crystal  symmetry  case  method  result
TiVSn  P-3m1  double counting: fixed, kelvin: 600  PBEsol+DMFT at 600 K with a fixed double counting, paramagnetic  DMFT-calculated electronic gap of the paramagnet 0.0 eV; m*/m<sub>DFT</sub> from DMFT 2.1; Sommerfeld constant per formula unit calculated within DMFT 20.4 mJ/(mol K²); largest screened local moment along one axis from paramagnetic DMFT 1.3 μ_B; largest equal-time local moment along one axis in DMFT 2.37 μ_B
CaYTi2O6  Imm2  double counting: following, kelvin: 600  PBEsol+DMFT at 600 K, paramagnetic  DMFT-calculated electronic gap of the paramagnet 0.0 eV; m*/m<sub>DFT</sub> from DMFT 1.6; Sommerfeld constant per formula unit calculated within DMFT 16.7 mJ/(mol K²); largest screened local moment along one axis from paramagnetic DMFT 0.3 μ_B; largest equal-time local moment along one axis in DMFT 1.26 μ_B
MnV<sub>2</sub>O<sub>4</sub>  I4<sub>1</sub>/a  u: 7.4, double counting: following, kelvin: 600  PBEsol+DMFT at 600 K with U = 7.4 eV, paramagnetic  DMFT-calculated electronic gap of the paramagnet 1.3 eV; largest screened local moment along one axis from paramagnetic DMFT 4.8 μ_B; largest equal-time local moment along one axis in DMFT 4.85 μ_B
Lu<sub>2</sub>Mn<sub>3</sub>Si<sub>5</sub>  P4/mnc  j: 0.9, double counting: fixed, kelvin: 600  PBEsol+DMFT at 600 K with J = 0.9 eV and a fixed double counting, paramagnetic  DMFT-calculated electronic gap of the paramagnet 0.0 eV; m*/m<sub>DFT</sub> from DMFT 3.0; Sommerfeld constant per formula unit calculated within DMFT 69.3 mJ/(mol K²); largest screened local moment along one axis from paramagnetic DMFT 1.4 μ_B; largest equal-time local moment along one axis in DMFT 2.40 μ_B